Simulation summary

* rhombohedral As2 Ba1 O8 Sr2 (space group R-3m): r2SCAN magnetic moment 0.00 μB/atom
* beta-Ge3N4 (space group P6_3/m): HSE06 calculated least direct gap 3.70 eV
* triclinic Cl10 Cr2 F2 K1 Tl3 V2(2-10) (space group P1): r2SCAN surface energy 0.14 J/m2
* orthorhombic Fe1 Mn2 Rh4 Sn1 (space group Pmmn): r2SCAN density 9.95 g/cm³, energy above competing phases 0 meV/atom, cohesive energy 5.00 eV/atom, states at Fermi level 0.10 per eV per atom
* cubic Al1 Zr3(110) (space group Pm-3n): r2SCAN surface energy 1.84 J/m2
* orthorhombic Mg2 O4 Pt1 (space group Imma): derived from HSE06, and from the study of doping limits (r²SCAN, against HSE06's band edges) span between the two doping limits 1.65 eV
* tetragonal As12 Ga14 In1 Sb3 (space group I-4): r²SCAN+rVV10 formation energy -0.37 eV/atom
* orthorhombic Hf2 Li1 Mg2 N6 Ta1(010) (space group Fddd): PBEsol surface energy 1.38 J/m2
* monoclinic Al2 O7 Si2 (space group C2/m): r2SCAN formation energy -3.08 eV/atom [measured: Al2 O7 Si2 (metakaolinite): formation enthalpy -792.7 kcal/mol (298 K)]
* tetragonal O4 Pb2 Th1 (space group P4/nmm), element: O, temperature: 1200, vacancies: 2: PET-MAD corrected by r²SCAN+U, by classical dynamics log10 of O's tracer diffusion coefficient (or its upper limit) at 1200 K with 2% of its sites empty, in dynamics under a potential corrected by DFT -6.06 cm²/s, log ionic conductivity of O (or its upper limit) at 1200 K with 2% of its sites empty -0.56 log₁₀ of S/cm, activation energy of O's diffusion with 2% of its sites empty, in dynamics under a potential corrected by DFT 0.56 eV
* tetragonal Hg3 Na16 Te8 (space group P4/mmm): r²SCAN+rVV10 formation energy -0.96 eV/atom
* cubic Ge1 S2 (space group I-43m): r²SCAN+rVV10 magnetic moment 0.00 μB/atom
* cubic Cu3 Na1 O4 (space group Pm-3n): r²SCAN+U bulk modulus 166 GPa
* trigonal Hg1 O6 Sb2 (space group P-31m): r²SCAN+rVV10 calculated band gap 1.16 eV
* triclinic Fe2 O16 Rb2 Si5 Sn1 (space group P1): r²SCAN+U calculated least direct gap 3.44 eV
* tetragonal Al1 Ge1 Na1 Se4 (space group I-4): r²SCAN+rVV10 volume 27.2 Å³/atom